Simulation summary

Crystal; Space group; Case; Method; Result; measured
rhombohedral cadmium manganese selenide CdMnSe2; R-3m; -; MACE-MPA-0 (machine-learned potential); "shear modulus (VRH average) 25.67 GPa; isotropic Young's modulus in the Voigt–Reuss–Hill (VRH) scheme 67.96 GPa; single-crystal elastic constant C11 100.1 GPa; single-crystal elastic constant C12 44.63 GPa; single-crystal elastic constant C13 47.85 GPa; single-crystal elastic constant C33 96.99 GPa"; -
Cs-I; -; -; PBE; "D(E) averaged from about 0.2 eV below to about 0.2 eV above E_F 1.282 states/eV per atom; mean magnitude of the group velocity on the Fermi surface 5.437 10⁵ m/s; single-crystal elastic constant C11 2.18 GPa; single-crystal elastic constant C12 1.89 GPa; single-crystal elastic constant C44 1.41 GPa; shear modulus (VRH average) 0.62 GPa"; C11 = 2.45 GPa (0 K), C12 = 2.09 GPa (bcc, single crystal, 78 K), C44 = 1.5 GPa (bcc, 298 K), shear modulus = 0.64 GPa
Ag3AuI4; P3m1; -; PBE0@PBE; calculated direct band gap 2.593 eV; -
hexagonal copper aluminum oxide CuAlO2; P6_3/mmc; fixed CuGaO2 cell; mBJ; calculated direct band gap 3.015 eV; -